formula; space group; functional; effective mass of electrons [mₑ]
monoclinic cesium calcium cadmium telluride (Cs2CaCd2Te4); C2/m, No. 12; r2SCAN+D3(BJ)-ATM; 0.42
In3Al4P7; R3m; r²SCAN; 0.36
triclinic Ta3Sn2SbO12; P1, No. 1; HSE; 0.85
cubic palladium indium fluoride (PdIn2F6); Fm-3m, No. 225; GGA-PBEsol; 1.53